Simulation summary

[r²SCAN+rVV10//rev-vdW-DF2] SiCl2SiCl3 on Si-terminated hexagonal MoSi2(10-11) (remark: the same calculation in rev-vdW-DF2 missed its lab check): formation energy E_f with respect to gaseous HCl, SiH4 and H2 = -4.98 eV
[DFT-HSE06] self-trapped holes (a peroxide at charge +2) in amorphous InGaZnO4 (cooled at 3 K/ps), on atoms within a few Å of an O site at the top of the valence band, originally bonded to Zn at 1.89 Å, Zn at 1.94 Å, Zn at 1.99 Å, Zn at 2.10 Å, Fermi level at the conduction band minimum, against the perfect film (remark: a learned potential made the glass; not checked against measurements, and a related check on crystals missed; one site in one model): formation energy at charge +2 = 2.89 eV
[r²SCAN+rVV10//rev-vdW-DF2] CCCCC adsorbed on Si-terminated TaSi2(10-12) (remark: the same calculation in rev-vdW-DF2 missed its lab check): formation energy (reference species: CH4(g), H2(g)) = 8.88 eV
[RPBE//rev-vdW-DF2] TaCpN adsorbed on N-terminated ε-TaN(10-11) (remark: the same calculation in rev-vdW-DF2 missed its lab check): E_form using solid Ta and CH4, NH3 and H2 gases as references = 4.44 eV
[HSE06 (relaxed in HSE06)] substitutional fluorine impurity (F_O) in an amorphous oxide of In and Zn in the atomic ratio 1:3, site: O, original coordination: 2 Zn (1.99, 2.02 Å) + 2 In (2.13, 2.30 Å), Fermi level: CBM, reference states: ½F2 and ½O2 (remark: a learned potential made the glass; not checked against measurements; one site in one model): formation energy at charge +1 = -0.64 eV, formation energy at charge -1 = 0.80 eV
[DFT-r2SCAN] F_O in amorphous In-Ga-Zn-O (In:Ga:Zn = 1:1:2), O site originally coordinated by Ga (1.83 Å) and three Zn (1.95, 1.97, 2.05 Å), EF at the CBM, referenced to ½F2 and ½O2 (remark: a learned potential made the glass; not checked against measurements; one site in one model): formation energy at charge +1 = -0.60 eV, formation energy at charge -1 = 1.10 eV
[DFT-HSE06] V_O near an interface of HfO2/SiO2/Si(110), 2.9 Å into the amorphous HfO2 from interface 2, the first interface of SiO2 with HfO2, at a site bonded to 4 Hf, Fermi level at the VBM of Si, against O2 molecules (remark: one site in one model; a nearby site is lower; a lower state of another sort isn't counted; not checked against measurements): formation energy of the defect with charge q = +1 = 5.14 eV, formation energy of the defect with charge q = 0 = 6.33 eV
[r²SCAN+rVV10//rev-vdW-DF2] Al(Me-amd) adsorbed on Ir(111), Me-amd: N,N'-dimethylacetamidinate (remark: the same calculation in rev-vdW-DF2 missed its lab check): E_form using solid Al and CH4, NH3 and H2 gases as references = 1.33 eV
[DD-PBE0] molecular N2 trapped interstitially in an amorphous In/Ga/Zn oxide, In:Ga:Zn = 3:1:2, void-adjacent site average, EF = E_CBM, vs. N2(g) (remark: a learned potential made the glass; not checked against measurements; without dispersion): formation energy at charge 0 = 1.39 eV
[optB88-vdW//rev-vdW-DF2] W(CH2)(CH3) adsorbed on W(110) (remark: the same calculation in rev-vdW-DF2 missed its lab check): formation energy relative to W(s), CH4(g) and H2(g) = 1.47 eV
[optB88-vdW//rev-vdW-DF2] cyclo[C(C(C)(CH2))CCHC(CH3)(O)CHCH] adsorbed on Ru(10-11) (remark: the same calculation in rev-vdW-DF2 missed its lab check): formation energy E_f with respect to gaseous CH4, H2O and H2 = 8.41 eV
[rev-vdW-DF2] Co(CH3N(CH2)CH2CH2N(CH3)CH3) adsorbed on Co/Si-terminated CoSi(100) (remark: this method missed its lab check): E_form using solid Co and CH4, NH3 and H2 gases as references = 4.57 eV
[RPBE//rev-vdW-DF2] Al[CH3CH(CH2)CH3]2 adsorbed on Al3Ti(110) terminated by a layer of Al atoms (remark: the same calculation in rev-vdW-DF2 missed its lab check; some starts fell apart, so it may be short-lived): formation energy relative to Al(s), CH4(g) and H2(g) = 6.22 eV
[rev-vdW-DF2] Mo(CH3C(CH2)(CH3)N)((CH3)3CN) adsorbed on Mo(110) (remark: this method missed its lab check; a ligand is bound by another atom than usual): E_form using solid Mo and CH4, NH3 and H2 gases as references = 2.89 eV
[r²SCAN+rVV10//rev-vdW-DF2] SiHBr2 on Si-terminated NbSi2(10-12) (remark: the same calculation in rev-vdW-DF2 missed its lab check; some starts fell apart, so it may be short-lived): formation energy E_f with respect to gaseous HBr, SiH4 and H2 = -2.52 eV
[rev-vdW-DF2] CHCHCH adsorbed on Ni(111) (remark: this method missed its lab check): formation energy (reference species: CH4(g), H2(g)) = 2.96 eV
[DFT-r2SCAN] one added water molecule (whole or as two hydroxyls) in amorphous In-Ga oxide (In:Ga = 1:5), at a site beside a void where it rests at charge 0 as two hydroxyls, with O bonded to Ga at 1.92 Å, Ga at 2.02 Å, and O bonded to In at 2.18 Å, In at 2.21 Å, Fermi level at the conduction band minimum, against water vapour (remark: a learned potential made the glass; not checked against measurements, and a related check on crystals missed; without dispersion; one site in one model): formation energy at charge 0 = -1.51 eV
[DFT-r2SCAN] N2 interstitial in amorphous In-Zn oxide with a cation ratio of In:Zn = 1:1, cavity-adjacent position occupied in the 0 charge state by molecular N2, with a 2.22 Å Zn–N bond and the second N uncoordinated by metal, εF at the CBM, chemical potential taken from N2 gas (remark: a learned potential made the glass; not checked against measurements; without dispersion; one site in one model): formation energy at charge 0 = 1.32 eV
[HISS] N_O in amorphous In-Ga-Zn-O (In:Ga:Zn = 1:2:1), EF at the CB minimum, chemical potentials set to half the N2 and O2 energies, oxygen site previously 1.84 Å from Ga, 1.92 Å from Zn and 2.10 Å from In (remark: a learned potential made the glass; not checked against measurements, and a related check on crystals missed; a single hole may be bound too weakly; one site in one model): formation energy at charge 0 = 4.50 eV
[rev-vdW-DF2] CH2C(O)CHCHCHC adsorbed on the Rh(211) surface (remark: this method missed its lab check): formation energy E_f with respect to gaseous CH4, H2O and H2 = 5.07 eV
[r²SCAN+rVV10//rev-vdW-DF2] Al(N(CH3)2)Br adsorbed on Al-terminated γ-TiAl(110) (remark: the same calculation in rev-vdW-DF2 missed its lab check; the slab's lower magnetic state isn't used): formation energy relative to Al(s), HBr(g), CH4(g), NH3(g) and H2(g) = -1.44 eV
[DFT-r2SCAN] Cl interstitial in an amorphous In-Zn mixed oxide (In:Zn = 2:1 by moles of metal), at a site where it rests at charge -1 as a chloride ion, with Cl bonded to In at 2.60 Å, In at 2.81 Å, In at 2.86 Å, In at 2.86 Å, Fermi level at the conduction band minimum, against ½Cl2 (remark: a learned potential made the glass; not checked against measurements; one site in one model): formation energy at charge -1 = -0.85 eV
[r²SCAN+rVV10//rev-vdW-DF2] Cu(CH3CH(CH2)NC(CH3)NCH(CH3)CH3) adsorbed on Al-terminated θ-CuAl2(001) (remark: the same calculation in rev-vdW-DF2 missed its lab check): E_form using solid Cu and CH4, NH3 and H2 gases as references = 6.58 eV
[RPBE//rev-vdW-DF2] CH3N(CH2)CHCHN(CH3)CH3 adsorbed at the Ni-terminated (100) face of δ-Ni2Si, with axes b < a < c (remark: the same calculation in rev-vdW-DF2 missed its lab check): formation energy E_f with respect to gaseous CH4, NH3 and H2 = 7.69 eV
[DFT-r2SCAN] self-trapped holes (a peroxide at charge +2) in amorphous In-Ga oxide (In:Ga = 1:1), on atoms within a few Å of an O site at the top of the valence band, originally bonded to Ga at 1.87 Å, In at 2.04 Å, In at 2.23 Å, Fermi level at the conduction band minimum, against the perfect film (remark: a learned potential made the glass; not checked against measurements, and a related check on crystals missed; one site in one model): formation energy at charge +2 = 1.91 eV
[DD-PBE0] Cl on O's site in amorphous In-Ga-Zn oxide (In:Ga:Zn = 4:1:1), at an O site originally bonded to In at 2.11 Å, In at 2.11 Å, In at 2.11 Å, Fermi level at the conduction band minimum, against ½Cl2 and ½O2 (remark: a learned potential made the glass; not checked against measurements; one site in one model; may include the glass's own relaxation): formation energy at charge +1 = 2.27 eV, formation energy at charge -1 = 3.12 eV
[r²SCAN+rVV10//rev-vdW-DF2] B2 on Al-terminated RuAl(100) (remark: the same calculation in rev-vdW-DF2 missed its lab check): formation energy (reference species: BH3(g), H2(g)) = 0.14 eV
[optB88-vdW//rev-vdW-DF2] CNH2 on Ni/Si-terminated NiSi(111) (remark: the same calculation in rev-vdW-DF2 missed its lab check): formation energy E_f with respect to gaseous CH4, NH3 and H2 = 1.38 eV
[optB88-vdW//rev-vdW-DF2] CH3C(CH2)NH adsorbed on the Cu(111) surface (remark: the same calculation in rev-vdW-DF2 missed its lab check): formation energy E_f with respect to gaseous CH4, NH3 and H2 = 2.82 eV
[rev-vdW-DF2] COOH on CsCl-structured RuSi(110), mixed Ru/Si termination (remark: this method missed its lab check): formation energy E_f with respect to gaseous H2O, CH4 and H2 = 1.48 eV
[r²SCAN+rVV10//rev-vdW-DF2] CH adsorbed on Al/Rh-terminated RhAl(110) (remark: the same calculation in rev-vdW-DF2 missed its lab check): formation energy (reference species: CH4(g), H2(g)) = 1.83 eV
[r²SCAN+rVV10//rev-vdW-DF2] Rh(CH3C(O)CHC(CH2)O)(CO)2 adsorbed on Si-terminated MnP-type RhSi(011) (axes b < a < c) (remark: the same calculation in rev-vdW-DF2 missed its lab check): E_form using solid Rh and CH4, H2O and H2 gases as references = 7.87 eV